Computed values

r²SCAN predicts that 15R-ZnS in R3m (at 600 K) has a lattice thermal conductivity (kL) of 13 W/m·K, a monoisotopic lattice thermal conductivity of 14 W/m·K, a phonon thermal conductivity for a grain size of 100 nm of 6.2 W/m·K, a lattice contribution to the thermal diffusivity of 6.4 mm²/s, a volumetric heat capacity at constant volume of 2.06 MJ/(m³ K) and an anharmonic phonon line width in % of frequency (heat-capacity-weighted average) of 4.1.
r²SCAN+rVV10 gives tetragonal CsNaSe in P4/nmm, no. 129 (remark: without LO-TO splitting) a highest-frequency Γ mode without LO–TO splitting of 195 1/cm.
r²SCAN+U predicts that MnCrTi(PO4)3 in R3c has a root mean square atomic displacement (Mn, ∥ c, 298 K) of 0.067 Å, a square root of the mean-square displacement (MSD) of Mn along an axis normal to c at 298 K of 0.108 Å, a root mean square atomic displacement (Cr, ∥ c, 298 K) of 0.059 Å, a square root of the mean-square displacement (MSD) of Cr along an axis normal to c at 298 K of 0.063 Å, a root mean square atomic displacement (Ti, ∥ c, 298 K) of 0.060 Å and a square root of the mean-square displacement (MSD) of Ti along an axis normal to c at 298 K of 0.066 Å.
r²SCAN predicts that wurtsalt ZnZrN2 has a largest component of the Pockels tensor of 3.20 pm/V, a maximum electro-optic figure of merit n³r of 74.4 pm/V and a maximum electro-optic figure of merit n³r/ε (ε along the field) of 2.19 pm/V.